{"formula": "SiO2-covered Si(111)", "case": "Si atom (bonded to 4 O at 1.58 to 1.75 Å; 2.3 Å from the defect's centre; 2.5 Å into the amorphous SiO2 from the interface) at interstitial H (charge +1; 1.2 Å into the amorphous SiO2 from the interface) in a stack", "xc": "PBEsol ΔSCF on HSE06 geometries", "remark": "atoms' shifts narrowly missed their lab check; one small model of the interface; a lower structure may be missing; the frozen core made Si's shifts 12% too large in test molecules; includes this model's interface dipole", "ΔBE(Si 2p) vs. the interior mean of defect-free Si [eV]": 4.49, "initial-state (IS) core-level shift ΔEIS of Si 2p, with the mean binding energy inside the defect-free silicon taken as zero [eV]": 2.49, "Si 2p XPS shift, screening part (ref. average peak position inside defect-free silicon) [eV]": 2.00}